Computed values

Q: What does r2SCAN meta-GGA give for Mg2 P1 Se1 [Cm]?
A: The average volume of magnesium atoms by Bader partitioning is 6.9 Å3, the average volume of phosphorus atoms by Bader partitioning is 36.7 Å3 and the average volume of selenium atoms by Bader partitioning is 46.1 Å3.

Q: What does r²SCAN+U give for LiAg2MnCl6 [P1]?
A: The average volume of lithium atoms by Bader partitioning is 3.9 Å3, the average volume of silver atoms by Bader partitioning is 20.0 Å3, the average volume of manganese atoms by Bader partitioning is 11.4 Å3 and the average volume of chlorine atoms by Bader partitioning is 29.6 Å3.

Task: estimate the r2SCAN meta-GGA result for TiFeRhIn [F-43m].
Answer: average volume of titanium atoms by Bader partitioning 10.2 Å3, average volume of iron atoms by Bader partitioning 14.3 Å3, average volume of rhodium atoms by Bader partitioning 19.8 Å3 and average volume of indium atoms by Bader partitioning 16.3 Å3

Task: estimate the r2SCAN meta-GGA result for Fe5 Zn3 [Cmmm].
Answer: average volume of iron atoms by Bader partitioning 12.2 Å3 and average volume of zinc atoms by Bader partitioning 12.6 Å3